DFT results

[DFT (PBEsol)] niobium aluminum carbide (Nb₃Al₂C) [P4₁32]: cell volume per atom = 14.6 Å³ per atom
[MACE-MPA-0 (machine-learned potential)] Al₃Sb₂As [Cmcm]: cell volume per atom = 21.7 Å³ per atom
[SevenNet-0 (machine-learned potential)] UFe2P2 [I4/mmm]: cell volume per atom = 13.5 Å³ per atom
[r2SCAN meta-GGA] Ga₄NP₂Sb [P3m1]: cell volume per atom = 19.9 Å³ per atom